DFT results

Calculations on *Rh(CH2CHCH2)2 + *H → *Rh(CH2CHCH2) + *CH3CHCH2 on Rh(100) with rev-vdW-DF2 (remark: the saddle is only one stage's, and another may be higher; DFT didn't follow the whole path) yield a Rh-C separation at the saddle point for the dissociating bond of 2.50 Å, a length of the forming C-H bond in the transition state of 1.48 Å, a ν_imag of the transition state (magnitude, slab frozen) of 935 cm⁻¹, a Bader charge on the adsorbate in the transition state (net) of -0.21 e and a ZPE correction to the forward barrier of 0.00 eV.